Computed values

TlPtBiO6 (P312)
functional: MACE-MPA-0 (machine-learned potential)
lowest optical phonon frequency at Γ (imaginary shown as negative): 60.47 cm⁻¹

MnFe<sub>5</sub>CoGe (P2/m), (100) biaxial strain, ε = +2%
functional: r2SCAN meta-GGA
unit-cell parameter a: 7.007 Å
unit-cell edge length b: 4.128 Å
c-axis lattice parameter: 7.230 Å
D<sub>calc</sub>: 7.881 g cm⁻³
average nearest-neighbor distance: 2.443 Å
minimum first-shell distance around Mn: 2.437 Å

KLaFeCl<sub>6</sub> (P312)
functional: r2SCAN meta-GGA
net spin moment: 0.4 μB per atom

Hf4WN4 (I4/m), +3.6% biaxial strain in the (100) plane
functional: DFT-LDA
calculated electronic band gap: 0.0 eV

Ag<sub>3</sub>NO<sub>3</sub>Se (R3c)
functional: M06-2X
calculated electronic band gap: 4.8 eV

MgZnO<sub>2</sub> (Pmmn)
functional: GGA-PBEsol
formation energy: -2.1 eV/atom

CdGaPSe (R3m)
functional: GGA-PBEsol
lowest optical phonon frequency at Γ (imaginary shown as negative): 48.50 cm⁻¹

Cd<sub>3</sub>SnTe<sub>3</sub>S (Cm)
functional: r2SCAN meta-GGA
hole effective mass (harmonic mean over directions): 0.588 mₑ

Rb<sub>5</sub>LiSbAs (R3m)
functional: PET-OMat-S (machine-learned potential)
remark: without LO-TO splitting
highest-frequency Γ mode without LO–TO splitting: 442 cm⁻¹

MgSnSi<sub>2</sub>O<sub>6</sub> (R3), 100% unlike-species pairs, R3 ordering
functional: HSE06 hybrid DFT
calculated electronic band gap: 3.8 eV

Fe<sub>5</sub>Pt<sub>4</sub>Ni<sub>4</sub> (I4/m)
functional: GGA-PBEsol
unit-cell parameter a: 9.438 Å
c-axis lattice parameter: 3.615 Å
D<sub>calc</sub>: 13.35 g cm⁻³
average nearest-neighbor distance: 2.528 Å
minimum first-shell distance around Pt: 2.533 Å
largest Pt–ligand distance in the first coordination shell: 2.732 Å

Pd6TeSe7 (Cm)
functional: HSE06 hybrid DFT
DOS near E<sub>F</sub> (about ±0.4 eV): 0.316 states/eV per atom

Hf<sub>6</sub>CrSn<sub>2</sub> (P-62m), (10-10) biaxial strain, ε = +2.4%
functional: MACE-MPA-0 (machine-learned potential)
atomic volume: 21 Å^3/atom

Rb<sub>2</sub>SnH<sub>5</sub>F (I4mm)
functional: DD-r2SCANH
calculated lowest direct band-gap energy E<sub>dir</sub>: 4.726 eV

Li2HgSiS3Se (Cm)
functional: GGA-PBEsol
Debye characteristic temperature from elastic data: 247.1 K

NbMoSe<sub>4</sub> (R3m), at a pressure of 8 GPa
functional: r2SCAN+D3(BJ)
unit-cell parameter a: 3.305 Å
c-axis lattice parameter: 71.33 Å
D<sub>calc</sub>: 7.453 g cm⁻³
average nearest-neighbor distance: 2.527 Å
minimum first-shell distance around Se: 2.506 Å
largest Se–ligand distance in the first coordination shell: 2.550 Å

Co<sub>2</sub>AlSi (Fm-3m), moments aligned ferromagnetically
functional: GGA-PBEsol
unit-cell parameter a: 5.561 Å
D<sub>calc</sub>: 6.680 g cm⁻³
average nearest-neighbor distance: 2.408 Å

MgLiP (P4/nmm)
functional: BEEF-vdW
formation energy: -0.7 eV/atom

ErZrCo<sub>2</sub> (Fm-3m), (110) biaxial strain, ε = -3%
functional: GGA-PBEsol
calculated electronic band gap: 0.0 eV

chalcopyrite CdSiAs<sub>2</sub>, -1% [001] uniaxial strain
functional: PET-OMAD-S (machine-learned potential)
atomic volume: 24 Å^3/atom

ZnAl2Se4 (R-3m), +1% biaxial strain in the (0001) plane
functional: r2SCAN-L
hole effective mass (harmonic mean over directions): 0.769 mₑ

CaNiCoC2 (I-4m2)
functional: HSE06 hybrid DFT
DOS near E<sub>F</sub> (about ±0.2 eV): 0.348 states/eV per atom
G<sub>H</sub>: 58.78 GPa
VRH Young's modulus: 153.4 GPa
second-order elastic constant C<sub>11</sub>: 290.4 GPa
second-order elastic constant C<sub>12</sub>: 62.44 GPa
second-order elastic constant C<sub>13</sub>: 63.90 GPa

C4Cl3CoO4Ge (R3), at 1 GPa
functional: r2SCAN+D3(BJ)
unit-cell parameter a: 9.576 Å
c-axis lattice parameter: 8.664 Å
D<sub>calc</sub>: 2.534 g cm⁻³
average nearest-neighbor distance: 1.499 Å
minimum first-shell distance around Cl: 2.156 Å
largest Cl–ligand distance in the first coordination shell: 2.156 Å

HfZr<sub>2</sub>MoN<sub>4</sub> (C2)
functional: r2SCAN meta-GGA
formation energy: -1.5 eV/atom

TiSb<sub>3</sub>P (Pm)
functional: PBEsol+DMFT
calculated electronic band gap: 0.0 eV

Sr<sub>2</sub>PtAuGa<sub>12</sub> (I4/mmm), (100) biaxial strain, ε = +1%
functional: HSE06 hybrid DFT
DOS near E<sub>F</sub> (about ±0.4 eV): 0.240 states/eV per atom
energy relative to the unstrained structure: 1.521 meV/atom
average in-plane stress (σ<sub>xx</sub> + σ<sub>yy</sub>)/2 (tensile > 0): 1.160 GPa

Ti<sub>3</sub>CoPt<sub>2</sub>Si<sub>3</sub> (P3m1)
functional: PET-OMAD-S (machine-learned potential)
atomic volume: 16 Å^3/atom

Ag<sub>2</sub>TiSSe<sub>2</sub> (Cmc2<sub>1</sub>)
functional: r2SCAN meta-GGA
calculated lowest direct band-gap energy E<sub>dir</sub>: 0.771 eV

Mo<sub>3</sub>Se<sub>4</sub>Te<sub>2</sub> (P3m1), at a pressure of 4 GPa
functional: rev-vdW-DF2
calculated electronic band gap: 0.3 eV

beta-Ca<sub>3</sub>N<sub>2</sub>
functional: r2SCAN meta-GGA
bulk elastic modulus: 77 GPa

CdPb<sub>3</sub>Se<sub>4</sub> (I-42m)
functional: r2SCAN meta-GGA
atomic volume: 37 Å^3/atom

SrNiSn<sub>3</sub> (I4mm)
functional: SCAN+rVV10
DOS near E<sub>F</sub> (about ±0.2 eV): 0.337 states/eV per atom